DFT results

When MnLiCsS2 (I-4m2) is calculated with HSE06, the calculated direct band gap is 3.94 eV.